Simulation summary

With LAK ΔSCF on r2SCAN geometries, we obtain for an O atom (neighbours Ga at 1.88 Å (which has 4 O), Ga at 1.94 Å (4 O), Zn at 2.18 Å (4 O), In at 2.31 Å (5 O); 2.68 Å from the defect) at an O vacancy (charge +2; the missing O was bonded to 1 In, 2 Ga and 1 Zn; nearest metals In at 2.2 Å, Zn at 2.4 Å, Ga at 2.5 Å, Ga at 2.8 Å and In at 3.1 Å) in a-InGaZnO4 obtained at a quenching rate of 3 K ps⁻¹ (remark: not checked against measurements; a learned potential made the glass; without the cell's charged background, about 0.2 eV higher per unit of positive charge) an O 1s core-level shift (CLS) from the mean O binding energy in the pristine film of 0.53 eV.
Calculations on a C atom (in C4H10Ga; bonded to 3 H and C; one of 2 alike) of the adsorbed product of the step O-H* + GaEt3 → O-GaEt2* + C2H6 on α-cristobalite SiO2(101) with 4.9 single silanols per nm² (coverage 0.61 per nm²) with PBEsol ΔSCF on r2SCAN+rVV10 geometries (remark: its lab check passed, but had no case like this; the product may have lower forms) yield an EB(C 1s) (adsorbate-free surface E_vac = 0, calibrated to one experimental line) of 289.84 eV.